At the HSE06 level, RaRhF₅ (Immm) shows a theoretical band gap of 2.29 eV.
According to r2SCAN+rVV10, Fr₂LiEuCl₆ (Fm3̄m) has a field gradient Vzz (Fr) of -0.50 ×10²¹ V/m², a field gradient's asymmetry (Fr) of 0.00, a field gradient Vzz (Li) of 0.00 ×10²¹ V/m², a field gradient Vzz (Cl) of 4.53 ×10²¹ V/m², a field gradient's asymmetry (Cl) of 0.17 and a quadrupole coupling size (Cl) of 8.95 MHz.
At the r²SCAN level, Sr₃Ca₄Ag₄ (Immm) shows a states at the Fermi level per eV per atom of its element (Sr 4d) of 0.79, a states at the Fermi level per eV per atom of its element (Ca 3d) of 0.61 and a states at the Fermi level per eV per atom of its element (Ag 4d) of 0.025.
According to r²SCAN, Y₄FeTe (Pnma) has a sizes of spin moments (with spin-orbit coupling, Fe) of 2.58 μB.